r²SCAN+rVV10 run on RhCdIn (Imma) finished: formation enthalpy = -0.34 eV per atom
rVV10 run on NdHI2 (P63/mmc), +2.25% shear, axes [11-20] and [0001] (remark: doubtful) finished: energy difference ΔE with respect to the unstrained lattice = 0.363 meV/atom
r2SCAN run on La2S2HF (P-6m2) finished: direction-averaged optical dielectric constant = 5.901, orientationally averaged refractive index in the long-wavelength limit = 2.429, optical anisotropy Δn (n_e − n_o) = -0.027
LDA run on Li2CdIn (F-43m) finished: formation enthalpy = -0.36 eV per atom